Compound; System; Functional; Remark; Result
Be-substituted InAlP2 (P-4m2, 6.25% of In atoms replaced, dopant density 6.8×10²⁰ cm⁻³); ordered alloy, periodic array of neutral dopants, at the undoped r2SCAN lattice, no spin-orbit coupling; r²SCAN; not checked against measurements; "Fermi level below the valence band edge (undoped host with as many holes in rigid bands) 0.213 eV; density of states at the Fermi level (undoped host with as many holes in rigid bands) 6.8e+21 per eV per cm³"
AlP (F-43m) at a substitutional Be doping level of 7.6×10²⁰ cm⁻³ (Al-site dopant fraction x = 3.12%); periodic array of neutral dopants, at the undoped r2SCAN lattice, no spin-orbit coupling; r²SCAN; not checked against measurements; "Fermi level below the valence band edge 0.126 eV; Fermi level below the conduction band edge 2.043 eV"
SiGe (space group F-43m) doped with V to 1.5×10²¹ cm⁻³ (6.25% substitution of Ge); ordered alloy, periodic array of neutral dopants, at the undoped r2SCAN lattice, no spin-orbit coupling; TASK on r2SCAN geometries; not checked against measurements; Fermi level below the valence band edge (undoped host with as many holes in jellium) 0.499 eV
Zn-substituted Si3Ge (P-4m2, 2.08% of Si atoms replaced, dopant density 7.5×10²⁰ cm⁻³); ordered alloy, periodic array of neutral dopants, site beside 2 Si and 2 Ge, at the undoped r2SCAN lattice, site symmetry mm2, no spin-orbit coupling; HSE06 on r2SCAN geometries; "not checked against measurements; another form is close in energy, and other methods may prefer it"; Fermi level below the valence band edge (undoped host with as many holes in jellium) 0.446 eV
InSb (F-43m) at a substitutional Si doping level of 2.3×10²⁰ cm⁻³ (Sb-site dopant fraction x = 1.56%); periodic array of neutral dopants, at the undoped r2SCAN+rVV10 lattice, no spin-orbit coupling; TASK on r2SCAN geometries; not checked against measurements; "Fermi level below the valence band edge 0.133 eV; Fermi level below the conduction band edge 0.538 eV"
GaAlAs2 (P-4m2) with Mg on 3.12% of the Ga sites (3.4×10²⁰ cm⁻³); ordered alloy, periodic array of neutral dopants, at the undoped r2SCAN lattice, no spin-orbit coupling; TASK on r2SCAN geometries; not checked against measurements; Fermi level below the valence band edge (undoped host with as many holes in jellium) 0.126 eV
Be-substituted GaAlAs2 (P-4m2, 3.12% of Ga atoms replaced, dopant density 3.4×10²⁰ cm⁻³); ordered alloy, periodic array of neutral dopants, at the undoped r2SCAN lattice, no spin-orbit coupling; TASK on r2SCAN geometries; not checked against measurements; "Fermi level below the valence band edge (undoped host with as many holes in rigid bands) 0.126 eV; density of states at the Fermi level (undoped host with as many holes in rigid bands) 4.5e+21 per eV per cm³"
P-doped γ-InSe (space group R3m), 6.25% P on the Se sublattice, 1.1×10²¹ cm⁻³; bulk layered crystal, periodic array of neutral dopants, site beside 3 In (in its layer's lower half, along z), at the undoped r2SCAN+rVV10 lattice, site symmetry 3m, no spin-orbit coupling; TASK on r2SCAN+rVV10 geometries; "not checked against measurements; another form is close in energy, and other methods may prefer it"; "Fermi level below the valence band edge (undoped host with as many holes in rigid bands) 0.483 eV; density of states at the Fermi level (undoped host with as many holes in rigid bands) 3.9e+21 per eV per cm³"